{"compound": "ordered Sn0.375Si0.375Ge0.25", "space_group": "P1, #1", "method": "LDA", "remark": "doubtful: it includes the strain energy of another functional's geometry", "energy of mixing from Sn3Ge5 and Sn3Si5 in the R3 structure [meV/atom]": 8.009}
{"compound": "Sn3SiGe4", "space_group": "R3", "method": "optB86b-vdW", "remark": "doubtful: it includes the strain energy of another functional's geometry", "energy of mixing from Sn3Ge5 and Sn3Si5 in the R3 structure [meV/atom]": -4.907}